First-principles data

When the band of the Si-H stretch of SiH bonded to three Si (2 modes per cell) beside the reacting site before the step SiH2Cl2(g) → SiHCl2* + H* (at two bonded surface atoms (bare Si and bare Si)) on otherwise H-covered Si(110) (1.3 nm² cell) is calculated with rev-vdW-DF2, the d_avg of the bonds involved in the stretching mode is 1.509 angstrom.

We ran RPBE//rev-vdW-DF2 on cyclo[CH(O)CHCHCHCHCH]* → cyclo[CCHCHCH(O)CHCH]* + H* on Ir(100) (remark: not checked against measurements) and found that its reaction energy relative to isolated adsorbed species, without coadsorbate interactions is 0.00 eV.

When one H2O molecule in amorphous Nb2O5 (at one cell's lowest site, centred 2.4 Å from the nearest atom of the undisturbed glass, closest contact H to O 1.64 Å, at rest) is calculated with r2SCAN+rVV10 (remark: a learned potential made the glass; for the intact gas, which may also react with the glass), the harmonic wavenumber ν̃ of the 7th highest guest mode in a rigid glass matrix is 420 1/cm, the harmonic wavenumber ν̃ of the 8th highest guest mode in a rigid glass matrix is 270 1/cm and the harmonic wavenumber ν̃ of the 9th highest guest mode in a rigid glass matrix is 180 1/cm.

When a suspended (001)-oriented film, 1.17 nm in thickness, of Mo1 Si2 (space group No. 139) (conduction along [010] at 300 K, partitioned by atomic-sphere projection weights, slab of 9 atomic layers cleaved to leave Si 1.29 Å above the underlying Mo plane on each face, ordered array of 9.7 N adatoms per nm² on the upper face) is calculated with r2SCAN, the layer-resolved ballistic conductance fraction (layer 6 from the top, Si plane) is 1.2 %, the layer-resolved ballistic conductance fraction (layer 7 from the top, Si plane) is 0.7 %, the layer-resolved ballistic conductance fraction (layer 8 from the top, Mo plane) is 26.7 % and the layer-resolved ballistic conductance fraction (layer 9 from the top, Si plane) is 8.8 %.